Task: estimate the r2SCAN result for tetragonal RuAsO4 in I4_1md, tetragonal (T = 300 K).
Answer: 100 × F_cubic/F_harmonic at classical thermal displacements 12, Γ_4ph as a percentage of Γ_total for heat-carrying phonons 8 and coherence contribution to lattice thermal conductivity in percent 3

Task: estimate the r2SCAN result for As2O5 in P41212 (at 600 K).
Answer: 100 × F_cubic/F_harmonic at classical thermal displacements 18, Γ_4ph as a percentage of Γ_total for heat-carrying phonons 20 and coherence contribution to lattice thermal conductivity in percent 26

Task: estimate the r2SCAN result for rhombohedral In6IrO12 in R-3, rhombohedral (T = 300 K).
Answer: lattice thermal conductivity κL 3.6 W m-1 K-1, lattice contribution to thermal conductivity in the isotopically pure limit 3.6 W m-1 K-1, lattice thermal conductivity at a grain size of 100 nm 2.6 W m-1 K-1, lattice thermal diffusivity 1.4 mm²/s, isochoric heat capacity per unit volume 2.66 MJ/(m³ K) and Cv-weighted anharmonic phonon linewidth as % of frequency 3.1

Q: What does r2SCAN + spin-orbit coupling give for hexagonal ordered W0.75Mo0.25SeS in P-6m2, hexagonal (remark: The undoped crystal's own electrons and holes change the coefficient by 10 μV/K or more up to 10¹⁹ per cm³ at 900 K, and the second set's often at heavier doping and lower temperature too. Those values hang on the gap, and on giving electrons and holes the same relaxation time. r2SCAN usually makes a gap too narrow. HSE06 gives these bands a gap of 0.96 eV)?
A: The relaxation-time-normalized electrical conductivity of the undoped crystal parallel to the a axis at 600 K is 0.0079 ×10¹⁸ per Ω m s and the relaxation-time-normalized electrical conductivity of the undoped crystal parallel to the a axis at 900 K is 0.14 ×10¹⁸ per Ω m s.

Q: What does r2SCAN and HSE06 give for orthorhombic K2CuF4 in Cmce, orthorhombic?
A: The highest longitudinal-optic (LO) polar mode frequency is 526 cm⁻¹.

Q: What does r2SCAN+rVV10 give for monoclinic Ba2ZnGeO in P2_1/m, monoclinic?
A: The root-mean-square displacement of germanium atoms along a at 298 K is 0.104 angstrom, the Ge rms displacement from equilibrium along b, ⟨u_b²⟩^(1/2), at 298 K is 0.087 angstrom, the rms thermal displacement of Ge atoms parallel to c at 298 K is 0.124 angstrom, the root-mean-square displacement of oxygen atoms along a at 298 K is 0.101 angstrom, the O rms displacement from equilibrium along b, ⟨u_b²⟩^(1/2), at 298 K is 0.129 angstrom and the rms thermal displacement of O atoms parallel to c at 298 K is 0.153 angstrom.

Q: What does r2SCAN+rVV10 give for MgAl2S4 in R-3m (at 300 K)?
A: The lattice thermal conductivity κL in the a direction is 25 W m-1 K-1, the κph ∥ b is 25 W m-1 K-1 and the κL,c is 3.9 W m-1 K-1.

Task: estimate the HSE06 + spin-orbit coupling result for orthorhombic Ca2MgBi2 in Cmc2_1, orthorhombic.
Answer: intrinsic c-axis conductivity normalised by the relaxation time τ at room temperature 0.025 ×10¹⁸ per Ω m s, intrinsic c-axis conductivity normalised by the relaxation time τ at 600 K 0.39 ×10¹⁸ per Ω m s and intrinsic c-axis conductivity normalised by the relaxation time τ at 900 K 1.1 ×10¹⁸ per Ω m s

Q: What does r2SCAN give for monoclinic IrSiTe in P2_1/c, monoclinic?
A: The mean Ir on-site force constant is 290 N/m, the mean Si on-site force constant is 208 N/m and the mean Te on-site force constant is 193 N/m.

Task: estimate the r2SCAN+U result for rhombohedral NiPtO3 in R-3, rhombohedral (T = 600 K).
Answer: lattice thermal conductivity κL 11 W m-1 K-1, lattice contribution to thermal conductivity in the isotopically pure limit 12 W m-1 K-1, lattice thermal conductivity at a grain size of 100 nm 7.2 W m-1 K-1, lattice thermal diffusivity 3.2 mm²/s, isochoric heat capacity per unit volume 3.60 MJ/(m³ K) and Cv-weighted anharmonic phonon linewidth as % of frequency 1.7

Task: estimate the r2SCAN result for monoclinic ordered Ga0.125Al0.875N in Cm, monoclinic.
Answer: 46 component of the elastic stiffness tensor in Voigt notation -0.8 GPa

Task: estimate the r2SCAN+U result for triclinic MgFeSn2O6 in P1, triclinic (T = 600 K).
Answer: 100 × F_cubic/F_harmonic at classical thermal displacements 21, Γ_4ph as a percentage of Γ_total for heat-carrying phonons 8 and coherence contribution to lattice thermal conductivity in percent 11

Task: estimate the HSE06 + spin-orbit coupling result for holes in the valence band of monoclinic CaY2Te4 in P2/m, monoclinic.
Answer: largest ratio of power factor to scattering time at room temperature with a thermopower of at least 100 μV/K in magnitude 3.6 ×10¹⁰ W/(m K² s)

Q: What does r2SCAN + spin-orbit coupling give for MgHg4S5 in I-4m2 (remark: The undoped crystal's own electrons and holes change the coefficient by 10 μV/K or more up to 10¹⁹ per cm³ at 600 K and up to 10¹⁹ at 900 K, and the second set's often at heavier doping and lower temperature too. Those values, of which some even have their sign reversed, hang on the gap, and on giving electrons and holes the same relaxation time. r2SCAN usually makes a gap too narrow. HSE06 gives these bands a gap of 0.94 eV)?
A: The relaxation-time-normalized electrical conductivity of the undoped crystal parallel to the a axis at room temperature is 0.0015 ×10¹⁸ per Ω m s, the relaxation-time-normalized electrical conductivity of the undoped crystal parallel to the a axis at 600 K is 0.14 ×10¹⁸ per Ω m s, the relaxation-time-normalized electrical conductivity of the undoped crystal parallel to the a axis at 900 K is 0.73 ×10¹⁸ per Ω m s, the intrinsic c-axis conductivity normalised by the relaxation time τ at room temperature is 0.0010 ×10¹⁸ per Ω m s, the intrinsic c-axis conductivity normalised by the relaxation time τ at 600 K is 0.097 ×10¹⁸ per Ω m s and the intrinsic c-axis conductivity normalised by the relaxation time τ at 900 K is 0.51 ×10¹⁸ per Ω m s.

Q: What does HSE06 + spin-orbit coupling give for holes in SrSeO3 in P21/m?
A: The thermopower S with 1e+18 carriers/cm³ at 900 K is 791 μV K⁻¹, the thermopower S with 1e+19 carriers/cm³ at 900 K is 593 μV K⁻¹, the thermopower S with 1e+20 carriers/cm³ at 900 K is 394 μV K⁻¹ and the thermopower S with 1e+21 carriers/cm³ at 900 K is 198 μV K⁻¹.

Q: What does HSE06 give for α-LiAlO2 in R-3m, rhombohedral?
A: The high-frequency relative permittivity is 2.90, the optical index n is 1.70, the optical anisotropy Δn is 0.051, the below-gap reflectance is 0.068 and the electronic part of the polarisability (αel) is 2.96 Å³ per formula unit.
When LiAlO2 (phase not stated) is measured, the refractive index is 1.606 (at 589 nm, along c).

Task: estimate the r2SCAN+rVV10 result for PbSe2 in Pa-3.
Answer: formation energy from the elements -0.38 eV per atom

Q: What does r2SCAN give for monoclinic Ga4SnS7 in Pc, monoclinic (T = 300 K)?
A: The frequency below which phonons contribute 50% of κL in 100 nm grains is 34 cm⁻¹ and the frequency below which phonons contribute 90% of κL in 100 nm grains is 181 cm⁻¹.

Q: What does HSE06 + spin-orbit coupling give for holes in the valence band of rhombohedral Ba3Sc4O9 in R-3m, rhombohedral?
A: The thermopower S with 1e+18 carriers/cm³ at 600 K is 665 μV K⁻¹, the thermopower S with 1e+19 carriers/cm³ at 600 K is 467 μV K⁻¹, the thermopower S with 1e+20 carriers/cm³ at 600 K is 279 μV K⁻¹ and the thermopower S with 1e+21 carriers/cm³ at 600 K is 148 μV K⁻¹.

Q: What does r2SCAN give for orthorhombic Ba(OCN)I in Pnma, orthorhombic?
A: The static dielectric constant is 7.5.

Q: What does r2SCAN give for rhombohedral K2Ti(IO3)6 in R-3, rhombohedral (remark: without LO-TO splitting)?
A: The highest Γ-point phonon frequency is 838 cm⁻¹.

Q: What does r2SCAN + spin-orbit coupling give for holes in the valence band of tetragonal BeGeP2 in I-42d, tetragonal (remark: The undoped crystal's own electrons and holes change the coefficient by 10 μV/K or more up to 10¹⁸ per cm³ at 900 K, and the second set's often at heavier doping and lower temperature too. Those values hang on the gap, and on giving electrons and holes the same relaxation time. r2SCAN usually makes a gap too narrow. HSE06 gives these bands a gap of 1.58 eV)?
A: The thermopower S with 1e+18 carriers/cm³ at room temperature is 499 μV K⁻¹, the thermopower S with 1e+19 carriers/cm³ at room temperature is 307 μV K⁻¹, the thermopower S with 1e+20 carriers/cm³ at room temperature is 144 μV K⁻¹ and the thermopower S with 1e+21 carriers/cm³ at room temperature is 39 μV K⁻¹.

Task: estimate the r2SCAN+rVV10 result for tetragonal AgCd2GaSe4 in I-42m, tetragonal.
Answer: constant-volume specific heat capacity at 298 K 0.266 kJ/(kg K)

Q: What does r2SCAN give for Y3CuSnS7 in P63 (remark: signs depend on the cell's orientation)?
A: The clamped-ion electro-optic coefficient r33 is -0.41 pm/V, the clamped-ion electro-optic coefficient r51 is -0.24 pm/V, the clamped-ion electro-optic coefficient r13 is -0.24 pm/V and the clamped-ion electro-optic coefficient r41 is 0.00 pm/V.